Computed values

Q: What does HSEsol give for a 2D form of GeSnSSe$_{3}$ (on the lattice of TiSnSSe3) (remark: doubtful: the step to a band edge, which was taken from another method's bands, may not hold here)?
A: The ionization potential is 5.98 eV.